Computed values

[WC] CrSiTe3 [R-3], isolated sheet, 2-layer stack: net spin moment = 0.60 μB/atom